Relaxed structures from a DFT study of P on Si's site near the interface of SiO2 on Si(001) (model 3)

They can include metastable forms and reference structures, such as a clean host or a free molecule. Learned potentials proposed many of the starting structures, and made any amorphous part.

A periodic cell (H6O69PSi132, net moment 1 μB), relaxed in r2SCAN:
208
Lattice="10.8886 0 0 0 10.8886 0 0.5359 0.1607 30.0152" pbc="T T T"
O 2.84 8.227 0.111
O 8.3 2.69 0.164
Si 1.671 7.154 0.592
Si 3.986 9.313 0.607
Si 1.288 1.232 0.663
Si 7.214 1.548 0.662
Si 4.307 4.321 0.692
Si 7.441 7.382 0.743
Si 9.114 9.106 0.71
Si 9.42 3.76 0.761
Si 2.856 0.036 1.925
Si 5.595 2.768 1.911
Si 8.317 5.509 1.913
Si 0.073 8.235 1.931
Si 2.817 5.57 1.964
Si 5.594 8.22 1.953
Si 8.281 10.875 2.041
Si 0.07 2.637 2.097
Si 4.227 1.4 3.285
Si 1.482 4.113 3.298
Si 6.939 4.143 3.299
Si 9.711 6.788 3.33
Si 4.238 6.851 3.338
Si 1.461 9.58 3.308
Si 6.854 9.596 3.39
Si 9.64 1.294 3.451
Si 5.533 0.067 4.738
Si 2.856 2.755 4.656
Si 8.279 2.755 4.69
Si 0.152 5.448 4.715
Si 5.572 5.465 4.695
Si 2.845 8.214 4.664
Si 8.289 8.176 4.655
Si 0.143 10.87 4.767
Si 4.21 4.105 6.05
Si 1.514 6.83 6.049
Si 1.499 1.393 6.057
Si 6.923 1.413 6.075
Si 9.659 4.09 6.06
Si 6.939 6.831 6.052
Si 9.639 9.509 6.073
Si 4.176 9.566 6.066
Si 11.016 2.732 7.428
Si 5.567 2.762 7.43
Si 2.862 5.47 7.423
Si 8.299 5.457 7.41
Si 5.56 8.197 7.408
Si 11.017 8.162 7.417
Si 2.833 10.92 7.433
Si 8.289 10.911 7.417
Si 4.202 1.396 8.771
Si 9.651 1.371 8.803
Si 1.5 4.092 8.778
Si 6.943 4.109 8.792
Si 4.221 6.832 8.799
Si 9.668 6.799 8.776
Si 1.472 9.54 8.782
Si 6.914 9.56 8.78
Si 11.026 5.435 10.137
Si 8.286 8.164 10.1
Si 5.546 10.939 10.134
Si 2.867 2.745 10.152
Si 8.288 2.741 10.17
Si 5.593 5.467 10.156
Si 2.84 8.195 10.154
Si 11.013 10.888 10.159
Si 1.516 1.364 11.5
Si 6.877 1.404 11.529
Si 4.242 4.101 11.523
Si 9.676 4.095 11.528
Si 1.501 6.781 11.5
Si 6.962 6.824 11.516
Si 9.622 9.504 11.477
Si 4.191 9.595 11.506
Si 11.057 2.715 12.849
Si 10.959 8.095 12.815
Si 5.58 8.228 12.802
Si 8.214 10.85 12.797
Si 2.906 5.46 12.881
Si 8.321 5.459 12.904
Si 2.849 10.932 12.932
Si 5.56 2.78 12.971
Si 9.599 1.317 14.061
Si 1.431 9.441 14.115
Si 1.564 4.058 14.218
Si 4.283 6.896 14.195
Si 6.888 9.529 14.245
Si 6.969 4.163 14.331
Si 9.665 6.795 14.317
Si 4.2 1.414 14.372
Si 10.882 10.751 15.381
Si 8.376 2.679 15.525
Si 2.816 8.181 15.509
Si 11.102 5.391 15.58
Si 5.764 5.758 15.645
Si 8.263 8.194 15.633
Si 5.581 10.905 15.668
Si 3.042 2.973 15.757
O 1.061 0.876 16.107
Si 10.111 3.647 16.776
Si 7.264 1.151 16.921
Si 4.218 4.627 16.865
Si 1.793 6.565 16.876
Si 4.005 9.63 16.886
Si 9.402 9.756 16.902
Si 0.814 2.003 17.246
O 2.33 2.605 17.249
Si 6.917 7.128 17.248
O 3.015 5.612 17.418
O 8.347 10.909 17.431
H 3.098 10.563 17.612
O 5.01 4.006 18.147
H 9.712 4.03 18.142
O 6.745 1.991 18.223
O 1.075 7.215 18.185
O 9.989 8.996 18.235
Si 5.387 8.535 18.376
O 11.177 1.215 18.561
Si 6.31 3.403 18.883
O 7.558 4.449 18.888
O 9.563 6.432 18.936
Si 10.62 7.672 18.943
Si 7.989 6.012 19.124
O 6 9.815 19.232
O 4.792 7.505 19.52
Si 10.925 1.213 20.156
O 5.86 3.128 20.395
O 11.056 8.098 20.442
O 9.344 1.157 20.559
O 0.689 2.575 20.695
O 7.738 6.287 20.721
Si 5.668 10.387 20.719
O 0.712 10.742 20.744
O 4.695 0.785 20.758
O 3.279 2.941 21.03
Si 4.584 7.652 21.127
Si 4.745 2.331 21.245
O 1.611 4.938 21.427
Si 10.954 9.401 21.395
O 7.055 10.853 21.378
O 3.061 7.234 21.47
O 4.923 9.189 21.529
Si 1.804 3.318 21.587
Si 8.609 0.204 21.662
O 9.373 9.667 21.654
O 5.547 6.678 21.976
Si 7.034 6.088 22.175
Si 2.374 6.046 22.325
O 6.997 4.534 22.658
O 5.243 2.496 22.781
O 0.817 9.127 22.789
O 8.741 0.866 23.121
O 1.549 2.794 23.09
O 3.538 5.226 23.099
O 7.75 6.939 23.355
O 1.414 6.671 23.458
Si 6.232 3.47 23.625
H 2.002 3.212 23.831
Si 0.707 8.029 23.968
O 10.066 7.681 24.26
O 7.237 2.53 24.47
Si 8.107 1.167 24.568
Si 3.958 5.101 24.645
O 5.365 4.319 24.702
Si 8.618 7.176 24.701
O 7.199 10.795 25.072
O 2.761 4.203 25.284
O 4.091 6.557 25.32
O 1.381 8.603 25.302
O 8.736 5.768 25.514
O 9.355 1.417 25.563
O 8.007 8.325 25.671
O 5.488 8.795 25.816
H 2.889 10.548 25.892
Si 6.946 9.498 26.029
O 0.8 2.663 26.159
Si 4.576 7.609 26.457
Si 2.182 9.395 26.46
Si 2.073 3.555 26.593
Si 10.203 2.219 26.669
O 9.411 3.599 27.009
Si 9.017 5.178 26.997
O 3.265 8.335 27.08
O 3.188 2.62 27.3
O 5.432 4.03 27.585
O 1.672 4.773 27.564
O 5.409 6.74 27.55
O 1.142 9.934 27.583
O 7.071 9.998 27.587
O 10.243 6.041 27.653
O 10.416 1.179 27.904
O 7.674 5.367 27.87
Si 6.095 5.406 28.171
Si 4.427 2.947 28.278
P 6.125 0.244 28.433
Si 0.622 5.521 28.532
Si 11.033 10.721 28.584
O 5.106 1.569 28.759
O 9.903 9.692 29.136
O 1.426 6.7 29.291
H 7.663 7.358 29.325
O 5.28 10.069 29.262
O 7.309 0.773 29.359
H 2.321 2.192 29.563
O 3.898 3.698 29.62
O 10.908 4.436 29.559
O 5.858 5.414 29.785
O 0.903 0.238 29.956

A periodic cell (H6O69PSi132, net moment 1 μB), relaxed in r2SCAN:
208
Lattice="10.8886 0 0 0 10.8886 0 0.5359 0.1607 30.0152" pbc="T T T"
O 2.659 8.128 0.134
Si 3.548 9.51 0.249
O 8.317 2.688 0.26
Si 4.409 4.091 0.589
Si 1.559 7.028 0.628
Si 1.273 1.352 0.727
Si 7.229 1.542 0.713
Si 9.176 9.08 0.725
Si 9.443 3.744 0.831
Si 7.57 7.301 0.768
O 5.034 9.038 0.76
Si 2.805 5.37 1.817
Si 5.741 8.136 1.948
Si 2.765 0.07 1.969
Si 5.667 2.746 2.021
Si 8.377 5.472 1.99
Si 0.073 8.187 2.007
Si 8.278 10.814 2.049
Si 10.923 2.628 2.195
Si 4.222 6.764 3.194
Si 4.227 1.367 3.308
Si 1.502 4.074 3.33
Si 1.448 9.563 3.345
Si 6.98 4.137 3.377
Si 9.718 6.774 3.416
Si 6.888 9.541 3.441
Si 9.604 1.246 3.487
Si 2.868 8.15 4.607
Si 5.542 0.03 4.749
Si 2.87 2.722 4.689
Si 8.288 2.722 4.748
Si 0.186 5.424 4.75
Si 5.556 5.472 4.682
Si 8.303 8.151 4.731
Si 0.127 10.84 4.803
Si 4.182 9.51 6.047
Si 1.499 1.366 6.076
Si 6.913 1.387 6.106
Si 4.217 4.1 6.06
Si 9.684 4.063 6.088
Si 1.542 6.82 6.06
Si 6.922 6.808 6.077
Si 9.645 9.495 6.13
Si 5.568 2.754 7.445
Si 8.301 5.433 7.418
Si 2.875 5.46 7.442
Si 0.152 8.145 7.439
Si 5.56 8.181 7.43
Si 2.841 10.878 7.424
Si 0.145 2.711 7.457
Si 8.286 10.899 7.454
Si 4.2 1.375 8.768
Si 9.657 1.361 8.826
Si 1.511 4.083 8.795
Si 6.95 4.093 8.808
Si 4.226 6.821 8.822
Si 9.673 6.783 8.781
Si 1.486 9.526 8.802
Si 6.911 9.547 8.803
Si 11.031 5.426 10.148
Si 8.294 8.154 10.109
Si 5.547 10.936 10.145
Si 2.877 2.73 10.159
Si 8.297 2.735 10.188
Si 5.605 5.459 10.171
Si 2.851 8.189 10.175
Si 11.024 10.88 10.174
Si 1.522 1.361 11.513
Si 6.881 1.402 11.536
Si 4.251 4.092 11.529
Si 9.683 4.094 11.542
Si 1.504 6.777 11.51
Si 6.971 6.821 11.529
Si 9.628 9.498 11.485
Si 4.197 9.595 11.521
Si 10.964 8.093 12.824
Si 5.59 8.232 12.812
Si 8.22 10.85 12.8
Si 11.067 2.718 12.859
Si 2.914 5.459 12.883
Si 8.332 5.462 12.918
Si 2.857 10.934 12.944
Si 5.573 2.783 12.978
Si 9.602 1.321 14.061
Si 1.434 9.443 14.119
Si 1.571 4.069 14.225
Si 4.288 6.901 14.197
Si 6.978 4.17 14.341
Si 9.671 6.802 14.332
Si 6.896 9.537 14.254
Si 4.214 1.422 14.373
Si 10.893 10.765 15.379
Si 8.389 2.687 15.529
Si 2.82 8.184 15.511
Si 11.111 5.403 15.594
Si 5.777 5.777 15.647
Si 8.276 8.213 15.641
Si 3.066 2.993 15.745
Si 5.592 10.919 15.674
O 1.081 0.904 16.073
Si 10.123 3.654 16.784
Si 7.277 1.168 16.927
Si 4.231 4.648 16.864
Si 1.801 6.578 16.893
Si 4.003 9.648 16.875
Si 9.418 9.777 16.907
Si 0.847 2.02 17.225
O 2.361 2.619 17.238
Si 6.919 7.156 17.25
O 3.024 5.623 17.427
O 8.359 10.925 17.44
H 3.092 10.578 17.6
O 5.025 4.025 18.143
O 6.767 2.018 18.227
H 9.721 4.026 18.154
O 1.089 7.229 18.207
O 10.008 9.019 18.24
Si 5.376 8.559 18.372
O 0.357 1.217 18.54
Si 6.327 3.431 18.882
O 7.568 4.484 18.902
O 9.571 6.459 18.946
Si 10.631 7.697 18.956
Si 7.992 6.052 19.122
O 5.985 9.847 19.219
O 4.765 7.544 19.522
Si 10.95 1.244 20.123
O 9.352 1.183 20.448
O 5.869 3.155 20.391
O 11.051 8.137 20.456
O 4.679 0.822 20.749
O 0.693 2.611 20.681
O 7.721 6.364 20.71
Si 5.66 10.43 20.702
O 0.721 10.783 20.75
O 3.282 2.992 21.025
Si 4.561 7.7 21.128
Si 4.743 2.368 21.234
O 7.054 10.914 21.335
O 1.611 4.985 21.409
Si 10.944 9.451 21.396
O 3.038 7.297 21.486
O 4.926 9.234 21.526
Si 8.611 0.28 21.584
Si 1.803 3.365 21.572
O 9.364 9.736 21.639
O 5.519 6.717 21.971
Si 7.018 6.158 22.162
Si 2.341 6.102 22.325
O 6.999 4.601 22.63
O 5.249 2.538 22.767
O 0.787 9.186 22.803
O 8.767 1.037 22.994
O 1.546 2.853 23.081
O 3.493 5.3 23.132
O 7.717 7.025 23.344
O 1.342 6.712 23.432
Si 6.232 3.534 23.591
H 1.993 3.284 23.817
Si 0.671 8.078 23.97
O 10.027 7.76 24.287
O 7.258 2.617 24.437
Si 8.127 1.253 24.452
O 5.354 4.378 24.659
Si 3.951 5.166 24.666
Si 8.571 7.26 24.7
O 7.206 10.842 24.827
O 2.761 4.273 25.33
O 4.124 6.622 25.342
O 1.379 8.618 25.3
O 9.37 1.426 25.47
O 8.665 5.846 25.501
O 7.954 8.424 25.663
O 5.454 8.935 25.77
H 2.85 10.609 25.824
Si 6.912 9.648 25.886
O 0.79 2.695 26.163
Si 4.585 7.724 26.44
Si 2.166 9.463 26.431
Si 10.172 2.235 26.61
Si 2.077 3.563 26.612
O 9.338 3.599 26.911
Si 8.955 5.178 26.949
O 3.271 8.434 27.069
O 3.202 2.594 27.265
O 5.237 4.292 27.37
O 7.029 10.396 27.353
O 1.128 10.005 27.547
O 5.635 1.625 27.552
O 1.677 4.736 27.64
O 10.204 5.985 27.619
O 5.467 6.935 27.559
O 10.342 1.197 27.848
O 7.612 5.35 27.829
Si 4.651 2.881 27.92
Si 6.035 5.514 28.102
P 6.126 0.324 28.424
Si 0.55 5.468 28.538
Si 11.04 10.799 28.563
O 9.966 9.742 29.174
O 7.285 1.017 29.294
O 1.263 6.679 29.319
H 7.732 7.238 29.369
O 4.514 3.073 29.521
O 10.852 4.372 29.555
O 5.762 5.373 29.7
H 2.395 2.463 29.789
O 0.96 0.417 29.861

A periodic cell (H6O69PSi132, charge -1), relaxed in r2SCAN:
208
Lattice="10.8886 0 0 0 10.8886 0 0.5359 0.1607 30.0152" pbc="T T T"
O 2.768 8.209 0.147
Si 9.233 3.726 0.642
Si 1.563 7.196 0.648
Si 3.956 9.253 0.628
Si 1.285 1.274 0.661
Si 4.299 4.538 0.743
Si 7.422 7.455 0.79
Si 9.011 9.266 0.795
Si 2.848 0.048 1.909
Si 5.541 2.884 1.894
Si 8.29 5.527 1.882
Si 10.872 8.323 1.946
Si 8.025 0.19 1.953
Si 10.793 2.595 2.03
Si 2.715 5.641 2.016
Si 5.555 8.219 2.013
Si 4.224 1.424 3.246
Si 1.385 4.075 3.236
Si 6.951 4.146 3.29
Si 9.686 6.796 3.316
Si 1.456 9.594 3.31
Si 9.544 1.218 3.414
Si 4.204 6.851 3.382
Si 6.871 9.63 3.368
Si 2.805 2.746 4.605
Si 8.248 8.167 4.64
Si 5.526 0.077 4.71
Si 8.28 2.741 4.673
Si 0.127 5.442 4.69
Si 5.558 5.444 4.691
Si 2.828 8.232 4.682
Si 0.121 10.88 4.745
Si 1.475 1.393 6.04
Si 4.168 4.093 6.017
Si 9.635 4.093 6.046
Si 1.486 6.829 6.033
Si 6.915 6.825 6.048
Si 9.618 9.503 6.044
Si 6.901 1.424 6.056
Si 4.163 9.595 6.06
Si 2.812 0.045 7.426
Si 11 2.739 7.41
Si 5.535 2.762 7.408
Si 2.842 5.471 7.401
Si 8.276 5.455 7.402
Si 5.542 8.206 7.392
Si 10.99 8.163 7.399
Si 8.271 10.912 7.39
Si 4.188 1.397 8.765
Si 9.636 1.37 8.779
Si 1.486 4.094 8.762
Si 6.919 4.105 8.773
Si 4.204 6.835 8.777
Si 9.65 6.798 8.763
Si 1.453 9.539 8.761
Si 6.904 9.563 8.763
Si 8.272 2.738 10.148
Si 2.855 2.75 10.139
Si 11.014 5.438 10.121
Si 5.579 5.471 10.137
Si 2.825 8.197 10.133
Si 8.275 8.168 10.087
Si 5.539 10.94 10.121
Si 10.999 10.89 10.139
Si 1.504 1.364 11.481
Si 6.872 1.403 11.516
Si 4.233 4.105 11.507
Si 9.663 4.094 11.505
Si 1.49 6.785 11.483
Si 6.951 6.825 11.497
Si 9.613 9.507 11.463
Si 4.181 9.593 11.486
Si 11.047 2.716 12.828
Si 10.953 8.101 12.803
Si 5.572 8.229 12.784
Si 8.212 10.854 12.788
Si 2.899 5.467 12.862
Si 8.313 5.46 12.884
Si 2.841 10.933 12.911
Si 5.555 2.782 12.953
Si 9.601 1.319 14.054
Si 1.428 9.446 14.105
Si 1.558 4.062 14.192
Si 4.279 6.898 14.179
Si 6.881 9.529 14.226
Si 4.198 1.411 14.349
Si 6.967 4.163 14.315
Si 9.658 6.794 14.299
Si 10.882 10.752 15.377
Si 8.374 2.68 15.515
Si 2.821 8.187 15.495
Si 11.099 5.391 15.561
Si 5.763 5.759 15.628
Si 8.253 8.192 15.613
Si 3.048 2.982 15.719
Si 5.577 10.904 15.652
O 1.058 0.851 16.141
Si 10.115 3.644 16.76
Si 4.221 4.625 16.843
Si 1.798 6.563 16.846
Si 7.261 1.149 16.904
Si 4.011 9.63 16.883
Si 9.393 9.75 16.88
Si 0.833 2.017 17.242
O 2.345 2.619 17.216
Si 6.91 7.128 17.229
O 3.015 5.608 17.397
O 8.346 10.908 17.418
H 3.104 10.562 17.611
O 4.997 3.994 18.133
H 9.725 4.02 18.131
O 6.731 1.976 18.211
O 1.084 7.219 18.154
O 9.987 8.992 18.215
Si 5.389 8.529 18.378
O 0.358 1.292 18.606
O 7.551 4.436 18.847
Si 6.3 3.392 18.866
O 9.572 6.416 18.874
Si 10.622 7.662 18.906
Si 7.998 5.997 19.074
O 6.023 9.795 19.243
O 4.782 7.503 19.522
Si 10.979 1.209 20.19
O 5.868 3.124 20.385
O 11.056 8.067 20.409
O 9.386 1.135 20.541
O 7.772 6.269 20.672
Si 5.714 10.36 20.737
O 0.749 10.704 20.713
O 4.75 0.762 20.791
O 0.736 2.524 20.843
O 3.327 2.893 21.126
Si 4.615 7.626 21.137
Si 4.808 2.306 21.285
Si 10.986 9.367 21.367
O 7.106 10.827 21.388
O 1.691 4.893 21.539
O 3.107 7.196 21.522
O 4.973 9.159 21.546
O 9.413 9.648 21.649
Si 8.661 0.191 21.656
Si 1.867 3.275 21.711
O 5.595 6.638 21.946
Si 7.088 6.062 22.133
Si 2.451 6.019 22.421
O 7.069 4.513 22.621
O 0.869 9.084 22.745
O 5.358 2.468 22.802
O 8.832 0.879 23.093
O 1.645 2.777 23.228
O 3.618 5.248 23.228
O 7.824 6.918 23.29
O 1.465 6.658 23.518
Si 6.335 3.468 23.634
H 2.096 3.222 23.955
Si 0.748 8.031 23.963
O 10.106 7.685 24.242
O 7.379 2.561 24.467
Si 8.272 1.214 24.564
O 5.486 4.319 24.717
Si 8.66 7.153 24.655
Si 4.085 5.118 24.772
O 7.384 10.848 25.106
O 1.417 8.658 25.267
O 2.895 4.212 25.416
O 4.247 6.589 25.417
O 9.571 1.491 25.481
O 8.766 5.759 25.482
O 8.007 8.299 25.588
O 5.503 8.953 25.641
Si 7.006 9.511 25.95
H 2.798 10.687 25.883
O 0.998 2.617 26.354
Si 4.662 7.792 26.431
Si 2.165 9.486 26.437
Si 10.323 2.251 26.695
Si 2.278 3.53 26.756
O 9.479 3.621 26.962
Si 9.045 5.195 26.982
O 3.319 8.482 27.019
O 3.519 2.679 27.415
O 5.152 4.701 27.45
O 1.067 9.925 27.541
O 7.103 9.861 27.548
O 10.313 6.028 27.593
O 5.635 7.202 27.593
O 1.777 4.735 27.7
O 7.691 5.442 27.846
O 10.372 1.186 27.918
Si 6.135 5.777 28.189
Si 4.707 3.381 28.295
P 6.082 10.887 28.316
Si 0.632 5.492 28.555
Si 11.014 10.729 28.591
O 6.126 2.754 28.752
O 9.889 9.741 29.196
O 1.36 6.692 29.347
O 5.282 9.85 29.264
O 7.153 0.616 29.39
H 7.689 7.454 29.356
O 10.828 4.407 29.521
H 2.404 2.294 29.642
O 3.957 3.853 29.652
O 5.843 5.644 29.797
O 1.006 0.259 29.872
O 8.579 3.007 29.889
Si 7.142 2.182 29.986

A periodic cell (H6O69PSi132, charge +1), relaxed in r2SCAN:
208
Lattice="10.8886 0 0 0 10.8886 0 0.5359 0.1607 30.0152" pbc="T T T"
O 8.295 2.621 0.168
Si 3.785 9.578 0.319
Si 1.693 7.175 0.509
Si 4.42 4.126 0.619
Si 1.258 1.363 0.657
Si 9.202 9.084 0.704
Si 7.206 1.52 0.76
Si 9.43 3.698 0.755
Si 7.633 7.274 0.77
O 5.182 8.995 0.834
Si 2.865 5.479 1.788
Si 2.828 0.161 1.894
Si 0.156 8.229 1.932
Si 5.708 2.8 2.042
Si 8.434 5.437 1.962
Si 5.872 8.086 2.05
Si 0.049 2.638 2.145
Si 8.323 10.813 2.054
Si 4.286 6.774 3.234
Si 4.29 1.398 3.3
Si 1.53 4.121 3.261
Si 9.804 6.777 3.349
Si 1.531 9.586 3.282
Si 7.041 4.16 3.393
Si 9.653 1.26 3.474
Si 6.969 9.554 3.484
Si 2.896 2.757 4.646
Si 2.922 8.181 4.6
Si 8.339 2.73 4.747
Si 0.234 5.438 4.726
Si 5.615 5.476 4.706
Si 8.396 8.144 4.717
Si 5.586 0.042 4.751
Si 0.203 10.861 4.764
Si 1.588 6.835 6.04
Si 1.546 1.394 6.056
Si 6.961 1.399 6.103
Si 4.258 4.101 6.051
Si 9.732 4.081 6.077
Si 6.988 6.824 6.074
Si 4.226 9.53 6.051
Si 9.726 9.501 6.106
Si 0.186 2.726 7.447
Si 5.607 2.758 7.442
Si 8.348 5.441 7.419
Si 2.917 5.47 7.427
Si 0.206 8.152 7.435
Si 5.612 8.194 7.421
Si 2.881 10.902 7.417
Si 8.344 10.901 7.431
Si 4.239 1.385 8.769
Si 9.697 1.371 8.815
Si 1.55 4.097 8.787
Si 6.987 4.103 8.804
Si 4.27 6.83 8.811
Si 9.717 6.794 8.778
Si 1.529 9.54 8.796
Si 6.96 9.559 8.792
Si 11.067 5.434 10.145
Si 8.33 8.16 10.105
Si 5.587 10.941 10.139
Si 2.909 2.741 10.155
Si 8.329 2.738 10.183
Si 5.638 5.466 10.167
Si 2.89 8.196 10.168
Si 11.057 10.888 10.167
Si 1.552 1.37 11.508
Si 6.908 1.409 11.537
Si 4.279 4.101 11.527
Si 9.713 4.101 11.537
Si 1.536 6.786 11.509
Si 7 6.829 11.525
Si 9.657 9.508 11.48
Si 4.232 9.601 11.518
Si 10.988 8.102 12.82
Si 5.615 8.235 12.813
Si 8.243 10.851 12.799
Si 11.091 2.721 12.857
Si 2.939 5.461 12.885
Si 8.354 5.466 12.914
Si 2.883 10.94 12.94
Si 5.59 2.786 12.98
Si 9.622 1.326 14.059
Si 1.454 9.453 14.118
Si 1.592 4.069 14.228
Si 4.307 6.905 14.2
Si 6.994 4.175 14.336
Si 9.688 6.811 14.327
Si 6.916 9.541 14.256
Si 4.225 1.429 14.383
Si 10.902 10.764 15.382
Si 8.399 2.689 15.521
Si 2.832 8.187 15.51
Si 11.126 5.409 15.583
Si 8.281 8.207 15.649
Si 5.784 5.77 15.651
Si 5.606 10.921 15.676
Si 3.059 2.983 15.776
O 1.073 0.904 16.097
Si 10.121 3.674 16.774
Si 7.287 1.174 16.929
Si 4.235 4.644 16.873
Si 1.807 6.58 16.891
Si 4.011 9.652 16.873
Si 9.421 9.775 16.91
Si 0.816 2.024 17.241
O 2.337 2.617 17.264
Si 6.919 7.152 17.263
O 3.034 5.631 17.428
O 8.364 10.926 17.441
H 3.1 10.589 17.588
H 9.704 4.062 18.134
O 6.782 2.03 18.228
O 5.035 4.036 18.156
O 1.083 7.222 18.202
O 10.009 9.018 18.243
Si 5.367 8.555 18.379
O 11.143 1.225 18.537
Si 6.33 3.432 18.897
O 7.568 4.489 18.949
O 9.564 6.463 18.973
Si 10.63 7.695 18.957
Si 7.986 6.06 19.151
O 5.963 9.844 19.235
O 4.751 7.537 19.526
Si 10.891 1.252 20.131
O 5.855 3.138 20.399
O 11.06 8.136 20.456
O 9.314 1.206 20.561
O 0.663 2.621 20.64
O 7.707 6.387 20.741
Si 5.625 10.42 20.716
O 0.685 10.793 20.737
O 4.649 0.816 20.77
O 3.254 2.998 21.015
Si 4.53 7.69 21.129
Si 4.713 2.369 21.232
O 1.558 4.988 21.357
Si 10.929 9.454 21.383
O 7.016 10.891 21.366
Si 1.766 3.371 21.536
O 3.001 7.297 21.481
O 4.89 9.223 21.537
Si 8.57 0.241 21.642
O 9.343 9.709 21.631
O 5.479 6.702 21.985
Si 6.989 6.169 22.182
Si 2.272 6.1 22.285
O 6.993 4.609 22.653
O 5.207 2.559 22.772
O 0.771 9.203 22.797
O 1.484 2.857 23.042
O 8.668 0.881 23.12
O 3.413 5.27 23.089
O 1.254 6.701 23.387
O 7.652 7.047 23.388
Si 6.199 3.545 23.592
H 1.965 3.246 23.779
Si 0.625 8.081 23.941
O 9.97 7.84 24.289
O 7.194 2.606 24.461
Si 8.044 1.233 24.55
O 5.32 4.415 24.647
Si 3.882 5.134 24.611
Si 8.536 7.293 24.72
O 7.105 10.891 25.114
O 2.744 4.19 25.288
O 3.961 6.587 25.308
O 1.36 8.576 25.28
O 9.297 1.452 25.545
O 8.696 5.875 25.505
O 7.905 8.424 25.74
O 5.381 8.823 25.725
H 2.837 10.575 25.79
Si 6.791 9.573 25.987
O 0.756 2.682 26.154
Si 4.486 7.639 26.408
Si 2.132 9.439 26.395
Si 10.147 2.261 26.64
Si 2.032 3.565 26.588
O 9.36 3.649 26.955
Si 8.973 5.227 26.96
O 3.229 8.419 27.076
O 3.124 2.612 27.319
O 5.351 4.083 27.41
O 5.355 6.788 27.494
O 1.098 10.016 27.502
O 1.647 4.783 27.568
O 6.669 10.136 27.586
O 10.197 6.058 27.654
O 5.307 1.36 27.772
O 7.611 5.391 27.811
O 10.333 1.228 27.887
Si 4.551 2.817 28.021
Si 6.03 5.426 28.068
Si 0.575 5.524 28.52
Si 11.03 10.799 28.541
P 5.887 11.04 28.615
O 9.939 9.756 29.146
O 1.374 6.722 29.258
H 7.686 7.262 29.397
O 6.998 0.824 29.497
O 10.878 4.419 29.538
O 4.433 3.089 29.607
H 2.289 2.469 29.668
O 5.772 5.347 29.669
O 0.99 0.358 29.842
O 3.298 8.516 29.972
